Q: What does DFT-r2SCAN give for TiGaSn [Cmmm] (no spin)?
A: The mass per unit volume is 6.46 g/cm3, the cohesive energy (E_coh) is 3.68 eV per atom and the DOS at the Fermi level is 0.692 per eV per atom.

Q: What does DFT-r2SCAN give for TaSiO4 [P-1]?
A: The E_f is -2.90 eV per atom.

Q: What does DFT-r2SCAN give for SrO₂ [R-3, no. 148]?
A: The electronic contribution to the dielectric constant from r2SCAN is 2.39.

Task: estimate the DFT-r2SCAN result for YPt₂B₂C [I4/mmm, no. 139].
Answer: mass per unit volume 11.04 g/cm3, energy relative to competing phases 63 meV per atom, cohesive energy (E_coh) 6.59 eV per atom and DOS at the Fermi level 0.37 per eV per atom

Task: estimate the DFT-r2SCAN result for Ba2Ir2S5 [P1].
Answer: atomic volume 27.4 Å³/atom

Task: estimate the DFT-r2SCAN result for the CaBe₅P₄(12-2) surface [P2₁/c, no. 14].
Answer: surface energy σ 0.51 J/m2

Q: What does DFT-r2SCAN give for InAl(BO₃)₂ [R32, no. 155]?
A: The atomic volume is 9.2 Å³/atom.

Task: estimate the DFT-r2SCAN result for Ca₃RuInP₄ [Pmn2₁, no. 31].
Answer: net magnetic moment μ 0.00 μB per atom

Q: What does derived from G0W0 from HSE06 give for Rb₃S₂F [P4/mmm, no. 123]?
A: The band gap increase from HSE06 to G0W0 is 1.77 eV.

Task: estimate the r2SCAN+U result for SrY₂NiO₅ [Cmcm, no. 63] (remark: the magnetic order is undecided).
Answer: site magnetic moment (max.) 1.69 μB, μ_0M 0.00 T and ferromagnetic stabilization energy relative to the lowest competing magnetic order 0.0 meV per magnetic atom

Task: estimate the DFT-r2SCAN result for Th5Fe4OsC5H5 [P42/m].
Answer: G 67 GPa and E-modulus 176 GPa

Task: estimate the DFT-r2SCAN result for BeCN₂ [Pna2₁, no. 33].
Answer: mass per unit volume 3.32 g/cm3, energy relative to competing phases 127 meV per atom and cohesive energy (E_coh) 5.72 eV per atom